Simulation summary

compound; symmetry; case; functional; remark; result
Si–O bond cleavage in Si(OH)3-OSi(OH)2F (a cluster model of SiO2) by H3PO4 in aqueous solution; -; associative pathway, 3 additional explicit waters, etchant concentration 1 mol/L; ωB97M-V/SMD//B3LYP-D4; this method missed its lab check; electronic energy of the product complex relative to the separated reactants -59.0 kJ/mol
SiCl2OC(CH3)(CHC(CH3)(O))(ads) → acac(ads) + SiCl2(ads) on ScSi(010) with Sc/Si termination (axes c < a < b); -; acac: acetylacetonate; RPBE//rev-vdW-DF2; not checked against measurements; reaction energy (each species adsorbed separately) -0.66 eV
the gas-phase protolysis Ta(CH3)3Cl2 + HBr → Ta(CH3)2BrCl2 + CH4; -; -; transition-state theory with Eckart tunneling on ωB97M-V//ωB97X-D3(BJ); this method missed its lab check on rates; "log10 of the rate constant in cm³ molecule⁻¹ s⁻¹ (100 °C, high-pressure limit) -18.5; log10 of the rate constant in cm³ molecule⁻¹ s⁻¹ (200 °C, high-pressure limit) -17.4; log10 of the rate constant in cm³ molecule⁻¹ s⁻¹ (300 °C, high-pressure limit) -16.7; log10 of the rate constant in cm³ molecule⁻¹ s⁻¹ (400 °C, high-pressure limit) -16.1"
fluorinated ZnO(10-10) surface of wurtzite, 11.9 F per nm²; -; N atom (bonded to 2 C and Si, and to Zn of the surface) of intact adsorbed SiMe2(NMe2)2, θ = 0.75 nm⁻²; HSE06 ΔSCF on r2SCAN+rVV10 geometries; "its lab check passed, but had no case like this; the surface is metastable, as it has a lower form; a bond of the surface opens"; core-level N 1s binding energy (from the vacuum level of the adsorbate-free surface, calibrated to one measured line) 405.76 eV
a free-standing (001) film of 6 cation layers cut from antipolar orthorhombic (Pbca) ZrO2; -; indexed on a 10.1 × 5.3 × 5.1 Å cell, bare, doped with 1 Si for Zr per 53 Å² cell, dopants in the second cation layer; r2SCAN on r2SCAN+rVV10 geometries; not checked against measurements; "solution energy (taking up α-cristobalite and giving off monoclinic ZrO2) 0.801 eV per Si; change on doping in the vacuum-level step (face near the dopants minus far face) 0.99 eV"
luzonite Ga0.75Al0.25As; -; Ta_i, alloy with an ordered atomic arrangement; HSE06; "a lower state may be missing; this method missed its lab check on levels"; emission width at 300 K (hole capture at charge +1) 0.22 eV
cubic Y2O3; -; Zr_Y–H_i, charge state 0, C1 symmetry; RPBE at r2SCAN's lattice; -; mean distance from H to 4 Y neighbours (for the defect's H) 2.312 Å
Fe; No. 229; brittle cleavage on a (100) plane containing an interstitial hydrogen layer, H coverage 3.22 atoms nm⁻² or 1 per 4 primitive 1×1 cells, no net cell charge, cleavage through a 1.39 Å interlayer gap; PBEsol; -; "traction (at a rigid opening of 0.25 Å) 27.6 GPa; traction (at a rigid opening of 0.45 Å) 37.4 GPa; traction (at a rigid opening of 0.6 Å) 39.4 GPa; traction (at a rigid opening of 0.65 Å) 39.2 GPa; traction (at a rigid opening of 0.9 Å) 34.5 GPa; traction (at a rigid opening of 1.4 Å) 20.6 GPa"
amorphous HfO2 with 6.7 OH/nm²; -; band of the O-H stretch of hydrogen-bonded OH bonded to Hf (one mode per cell) at the reacting site before the step O-H* + MoO2Cl2 → O-MoO2Cl* + HCl, cell covering 1.2 square nanometres; PBEsol; "such values missed their lab check in r2SCAN+rVV10; one small patch, and a learned potential made the glass"; harmonic wavenumber 3473 cm-1
GaAs; -; Ti_i, charge +2, spin 1, about C3v symmetry, nucleus: Ga with 4 As at 2.44 to 2.46 Å, 6.21 Å from the atom with the most spin, mean of 3 alike; DD-PBE0 on HSE06 geometries; -; net spin on the atom (in its Voronoi cell) 0.001 electrons
gaseous CHFBr2; -; name: dibromofluoromethane; binary-encounter-Bethe (BEB) theory on G0W0 levels//ωB97X-D3(BJ); not checked against measurements; electron energy at the peak of the ionization cross section 72 eV
zinc-blende ZnS(110) at one H2S per top Zn, of which 1/3 have split into SH and H; -; reacted HBr (split into Br (on Zn) and H (on S)), θ = 0.82 nm⁻²; r2SCAN on r2SCAN+rVV10 geometries; "the surface is metastable, as it has a lower form; other products may be lower"; shift of the vacuum level by the adsorbate (relative to the adsorbate-free surface) 0.25 eV
NbC; No. 225; Sn_i; RPBE on r2SCAN geometries; "not checked against measurements; the ideal crystal is unstable in this method; it pushes an atom of C off its site"; solution energy (against bulk Sn) 11.02 eV
an extra Cl atom in amorphous Ru72B28; -; in one cell, at the most stable site, with nearby atoms Ru 2.24, Ru 2.27, Ru 2.30, Ru 2.39, Ru 2.68 Å away; r2SCAN; "a most stable site has a host atom moved to another place, and a lower one may have been missed; a learned potential made the glass"; "vibrational frequency of Cl in the fixed host (lowest of three modes) 263 cm⁻¹; vibrational frequency of Cl in the fixed host (middle of three modes) 323 cm⁻¹; vibrational frequency of Cl in the fixed host (highest of three modes) 358 cm⁻¹"
a bilayer of MoSSe (S-Mo-Se from the bottom) on MoSSe (Se-Mo-S from the bottom) in AbA BcB stacking; -; at -4% biaxial strain, sites lettered from the bottom, anions in capitals; LDA; not checked against measurements; "valence band maximum relative to the vacuum above -5.090 eV; conduction band minimum relative to the vacuum above -4.103 eV"
silanol-terminated SiO2 (α-cristobalite, (101) face) with 4.9 single ≡Si–OH sites per nm²; -; "F atom (in F4HO2W; bonded to W; accepting 2 H bonds from O; one of 4 alike) of the adsorbed product of the step O-WF5* + H2O2 → O-WF4(OOH)* + HF (earlier: WF6 binds at O-H and loses F as HF), θ = 0.61 nm⁻²"; HSE06 ΔSCF on r2SCAN+rVV10 geometries; "not checked against measurements; the product may have lower forms"; core-level F 1s binding-energy shift (relative to F bonded to W in gaseous WF6) -2.04 eV